{"formula": "CoSnAl2", "sg": "Cmcm", "case": "in the CoGaAl2 lattice", "xc": "DFT-r2SCAN", "average nearest-neighbour interatomic distance [angstrom]": 2.430, "mean distance d_avg of the 13 nearest atoms from the Sn site [angstrom]": 2.818}
{"formula": "Ga3AlSe3S", "sg": "P3m1", "case": "+1.5% biaxial strain in the (0001) plane, other dimensions held", "xc": "HSE06+D3", "average nearest-neighbour interatomic distance [angstrom]": 2.437, "minimum distance from Ga to its nearest neighbors [angstrom]": 2.384, "longest Ga bond length in the first coordination shell [angstrom]": 2.504}
{"formula": "VTa3C3Si", "sg": "R3m", "case": "on the lattice of ZrTa3C3Si", "xc": "DFT-r2SCAN", "average nearest-neighbour interatomic distance [angstrom]": 2.282, "mean distance d_avg of the 6 nearest atoms from the V site [angstrom]": 2.202}
{"formula": "Cs2PdHgBr6", "sg": "I4/mmm", "case": "-3% strain along the [100] axis, no transverse cell relaxation", "xc": "DFT-HSE06", "average nearest-neighbour interatomic distance [angstrom]": 2.743, "minimum distance from Br to its nearest neighbors [angstrom]": 2.445, "longest Br bond length in the first coordination shell [angstrom]": 2.467}
{"formula": "GeF4", "sg": "C2/c", "case": "+3% biaxial strain in the (010) plane, other dimensions held", "xc": "HSE06+D3", "average nearest-neighbour interatomic distance [angstrom]": 1.691, "minimum distance from F to its nearest neighbors [angstrom]": 1.690, "longest F bond length in the first coordination shell [angstrom]": 1.691}
{"formula": "NaLiCa2Br6", "sg": "R3", "case": "in the NaLiCa2Cl6 lattice", "xc": "DFT-HSE06", "average nearest-neighbour interatomic distance [angstrom]": 2.647, "mean distance d_avg of the 4 nearest atoms from the Br site [angstrom]": 2.751}
{"formula": "Ac2SeTeH2", "sg": "P-3m1", "case": "in the Ac2SeTeF2 lattice", "xc": "DFT-HSE06", "average nearest-neighbour interatomic distance [angstrom]": 2.815, "mean distance d_avg of the 3 nearest atoms from the H site [angstrom]": 2.542}
{"formula": "scheelite-type BaWO4", "case": "-3.6% strain along the [001] axis, no transverse cell relaxation", "xc": "DFT-HSE06", "average nearest-neighbour interatomic distance [angstrom]": 1.933, "minimum distance from O to its nearest neighbors [angstrom]": 1.782, "longest O bond length in the first coordination shell [angstrom]": 1.782}
{"formula": "RuPt", "sg": "P4/mmm", "case": "+3.38% shear deformation between [001] and [100]", "xc": "DFT-r2SCAN", "average nearest-neighbour interatomic distance [angstrom]": 2.706, "minimum distance from Pt to its nearest neighbors [angstrom]": 2.706, "longest Pt bond length in the first coordination shell [angstrom]": 2.772}
{"formula": "HfTiZr2Ta4Ge4", "sg": "P4mm", "case": "+2% strain along the [100] axis, no transverse cell relaxation", "xc": "DFT-r2SCAN", "average nearest-neighbour interatomic distance [angstrom]": 2.762, "minimum distance from Hf to its nearest neighbors [angstrom]": 2.812, "longest Hf bond length in the first coordination shell [angstrom]": 2.815}
{"formula": "BaSrPdAg3Ga4", "sg": "I212121", "case": "+4.5% strain along the [001] axis, no transverse cell relaxation", "xc": "DFT-r2SCAN", "average nearest-neighbour interatomic distance [angstrom]": 2.809, "minimum distance from Pd to its nearest neighbors [angstrom]": 2.597, "longest Pd bond length in the first coordination shell [angstrom]": 2.599}
{"formula": "ZrS2O6", "sg": "P-3m1", "case": "in the ZrSe2O6 lattice", "xc": "r²SCAN+D3(BJ)", "average nearest-neighbour interatomic distance [angstrom]": 1.601, "mean distance d_avg of the 3 nearest atoms from the S site [angstrom]": 1.538}
{"formula": "CrMoIr2", "sg": "P2/m", "case": "in the CrFeIr2 lattice", "xc": "DFT-PBEsol", "average nearest-neighbour interatomic distance [angstrom]": 2.507, "mean distance d_avg of the 12 nearest atoms from the Mo site [angstrom]": 2.618}
{"formula": "Ta2O5", "sg": "Cmmm", "case": "+1.8% shear strain between [001] and [100]", "xc": "DFT-HSE06", "average nearest-neighbour interatomic distance [angstrom]": 1.931, "minimum distance from Ta to its nearest neighbors [angstrom]": 1.897, "longest Ta bond length in the first coordination shell [angstrom]": 2.198}
{"formula": "Cr4AlN3", "sg": "P63/mmc", "case": "in the Ti4AlN3 lattice", "xc": "DFT-r2SCAN", "average nearest-neighbour interatomic distance [angstrom]": 2.159, "average Cr-site bond length (first coordination sphere) [angstrom]": 2.103}
{"formula": "Sb3AsSe3", "sg": "R-3m", "case": "in the Sb3AsTe3 lattice", "xc": "r²SCAN+D3(BJ)", "average nearest-neighbour interatomic distance [angstrom]": 2.844, "average Se-site bond length (first coordination sphere) [angstrom]": 2.932}
{"formula": "SnPb2Si13", "sg": "P-42m", "case": "+2.4% (001) biaxial strain, out-of-plane dimension fixed", "xc": "DFT-r2SCAN", "average nearest-neighbour interatomic distance [angstrom]": 2.461, "minimum distance from Pb to its nearest neighbors [angstrom]": 2.619, "longest Pb bond length in the first coordination shell [angstrom]": 2.637}
{"formula": "pyrite-type SnO2", "sg": "Pa-3", "case": "+1.12% shear deformation between [110] and [001]", "xc": "DFT-HSE06", "average nearest-neighbour interatomic distance [angstrom]": 2.075, "minimum distance from O to its nearest neighbors [angstrom]": 2.071, "longest O bond length in the first coordination shell [angstrom]": 2.089}
{"formula": "CdGa2Te4", "sg": "P-42m", "case": "in the MgGa2Te4 lattice", "xc": "DFT-r2SCAN", "average nearest-neighbour interatomic distance [angstrom]": 2.677, "mean distance d_avg of the 4 nearest atoms from the Cd site [angstrom]": 2.810}
{"formula": "CuSO4", "sg": "I-4", "case": "in the AgSO4 lattice", "xc": "DFT-r2SCAN", "average nearest-neighbour interatomic distance [angstrom]": 1.560, "mean distance d_avg of the 4 nearest atoms from the Cu site [angstrom]": 1.957}
{"formula": "Nb9S8", "sg": "P1", "case": "in the V9S8 lattice", "xc": "DFT-r2SCAN", "average nearest-neighbour interatomic distance [angstrom]": 2.394, "average Nb-site bond length (first coordination sphere) [angstrom]": 2.569}
{"formula": "Cr3Co", "sg": "Pm-3n", "case": "in the Cr3Pd lattice", "xc": "DFT-r2SCAN", "average nearest-neighbour interatomic distance [angstrom]": 2.374, "mean distance d_avg of the 12 nearest atoms from the Co site [angstrom]": 2.578}
{"formula": "RhPd2Pt2", "sg": "C2/m", "case": "in the RhNi2Pt2 lattice", "xc": "DFT-r2SCAN", "average nearest-neighbour interatomic distance [angstrom]": 2.644, "mean distance d_avg of the 12 nearest atoms from the Pd site [angstrom]": 2.665}
{"formula": "Al2Au2Sn", "sg": "P3m1", "case": "in the Ga2Au2Sn lattice", "xc": "DFT-r2SCAN", "average nearest-neighbour interatomic distance [angstrom]": 2.645, "average Al-site bond length (first coordination sphere) [angstrom]": 2.747}
{"formula": "Hg2SnGeSb3P", "sg": "P1", "case": "in the Hg2SnGeAs3P lattice", "xc": "DFT-r2SCAN", "average nearest-neighbour interatomic distance [angstrom]": 2.482, "mean distance d_avg of the 4 nearest atoms from the Sb site [angstrom]": 2.726}
{"formula": "Cs3Na6SbAs2O12", "sg": "I222", "case": "+3% shear deformation between [010] and [001]", "xc": "DFT-r2SCAN", "average nearest-neighbour interatomic distance [angstrom]": 2.059, "minimum distance from As to its nearest neighbors [angstrom]": 1.709, "longest As bond length in the first coordination shell [angstrom]": 1.713}
{"formula": "Pb3In2O5Se", "sg": "P4/mmm", "case": "in the Ba3In2O5Se lattice", "xc": "DFT-PBEsol", "average nearest-neighbour interatomic distance [angstrom]": 2.413, "average Pb-site bond length (first coordination sphere) [angstrom]": 2.930}
{"formula": "HgCdTe2", "sg": "P63mc", "case": "in the HgZnTe2 lattice", "xc": "DFT-PBEsol", "average nearest-neighbour interatomic distance [angstrom]": 2.723, "mean distance d_avg of the 4 nearest atoms from the Cd site [angstrom]": 2.720}
{"formula": "Ti10TaNb", "sg": "C2/m", "case": "+3.6% biaxial strain in the (001) plane, other dimensions held", "xc": "DFT-r2SCAN", "average nearest-neighbour interatomic distance [angstrom]": 2.951, "minimum distance from Ta to its nearest neighbors [angstrom]": 2.971, "longest Ta bond length in the first coordination shell [angstrom]": 2.996}
{"formula": "TaW2N3", "sg": "R32", "case": "in the TaV2N3 lattice", "xc": "DFT-r2SCAN", "average nearest-neighbour interatomic distance [angstrom]": 2.119, "mean distance d_avg of the 6 nearest atoms from the W site [angstrom]": 2.120}
{"formula": "La4SnSe3", "sg": "I4/mmm", "case": "-2.25% uniaxial strain along [110], other dimensions held", "xc": "DFT-r2SCAN", "average nearest-neighbour interatomic distance [angstrom]": 3.079, "minimum distance from La to its nearest neighbors [angstrom]": 3.069, "longest La bond length in the first coordination shell [angstrom]": 3.171}
{"formula": "UReB3", "sg": "P63/mmc", "case": "+2.4% strain along the [11-20] axis, no transverse cell relaxation", "xc": "DFT-r2SCAN", "average nearest-neighbour interatomic distance [angstrom]": 2.021, "minimum distance from B to its nearest neighbors [angstrom]": 1.735, "longest B bond length in the first coordination shell [angstrom]": 1.747}